Calculated properties

DFT (PBEsol) gives the (101) surface of TiNb2Ga4 (space group I4/mmm) (8.4 Å film) a surface energy σ of 1.8 J m⁻².
r2SCAN+rVV10 gives Ba1 Cr1 Cu1 S3 (space group P2_1/m) a magnetic moment of 0.5 μB/atom.
PBEsol+U gives substitutional Sn on the vanadium site in Cl6 Cs1 V1 (space group F-43m) (1 out of 4) (remark: doubtful) a cell spin magnetic moment of 0.000 μB and a largest local magnetic moment (spin contribution) of 0.000 μB.
DFT (r2SCAN) gives Nb4 Ni1 Pt1 (space group P4mm) an aggregate shear-wave velocity VS of 2.319 km s⁻¹ and a θD from elastic constants of 306.4 K.
DFT (r2SCAN) predicts that the (100) surface of Tl3In2I5 (space group C2/m) (14.0 Å film) (remark: doubtful: the cells may differ in a second way, such as a distortion that only some of them made, so their differences needn't come from the stated change) has an electron affinity χ of 3.2 eV.
DFT (r2SCAN) predicts that neutral interstitial F in As2 Ga4 In3 P5 (space group Cm) (42-atom supercell) (remark: doubtful) has a cell spin magnetic moment of 0.332 μB and a largest local magnetic moment (spin contribution) of 0.057 μB.
Stillinger-Weber (force field) predicts that Cd1 Hg1 Te4 Zn2 (space group Cm) has a bulk modulus K of 48 GPa.
DFT-LDA gives the (100) surface of Ag1 Mn1 Zn1 (space group P4/nmm) (4.2 Å thick layer) (remark: doubtful: the cell's symmetry or starting geometry may have kept it from a lower structure) a work function Φ of 3.6 eV.